| compound | symmetry | theory | lowest ω_opt(Γ) (< 0 if imaginary) [cm-1] |
|---|---|---|---|
| Na4Au2PBi | Amm2 | PET-OMat-S (machine-learned potential) | 30.83 |
| ordered Cd0.8Hg0.2Te | R3m | MACE-MPA-0 (machine-learned potential) | 18.62 |